At the the study of a defect in DD-RSH-CAM (with r2SCAN+rVV10's lattice and size correction) level, V_N in famatinite-type In0.25Ga0.75N shows a distance of the anion vacancy's deepest level from a band edge, by DD-RSH-CAM of 0.57 eV.